Simulation summary

[rev-vdW-DF2] bare Pt(111) surface, ordered monolayer of the alkyne C20H38 (R-C≡CH → RCC* + ½ H2, R = octadecyl), grafting density 4.28 molecules/nm², 2 per simulation cell (remark: includes a rearrangement of the surface): number of tail bonds in the gauche conformation = 0 per cell, average number of molecule–surface bonds = 4.5 per molecule, average adsorbate–substrate bond length d(C–Pt) = 2.08 Å
[rev-vdW-DF2] bare RuAl(110), ordered monolayer of the carboxylic acid C12H25NO2 (R-COOH → RCOO* + ½ H2, R = 11-aminoundecyl), 3.19 molecules per nm², 2 per cell (remark: r2SCAN+rVV10's magnetism here may be an artefact): number of tail bonds in the gauche conformation = 0 per cell, average number of molecule–surface bonds = 2 per molecule, adsorbate–substrate bond distance r(O–Al) = 1.88 Å, average adsorbate–substrate bond length d(O–Ru) = 2.14 Å
[rev-vdW-DF2] unfunctionalized AlN(10-10), ordered monolayer of the thiol C4H10S (R-SH → RS* + H*, R = butyl, H* on a surface anion), grafting density 3.24 molecules/nm², 1 per simulation cell: number of tail bonds in the gauche conformation = 0 per cell, average number of molecule–surface bonds = 2 per molecule, average adsorbate–substrate bond length d(S–Al) = 2.47 Å
[rev-vdW-DF2] bare Cu(110) surface, ordered monolayer of the amine C4H11N (R-NH2 → RNH2*, R = butyl), grafting density 4.46 molecules/nm², 2 per simulation cell: number of tail bonds in the gauche conformation = 0 per cell, average number of molecule–surface bonds = 1 per molecule, average adsorbate–substrate bond length d(N–Cu) = 2.10 Å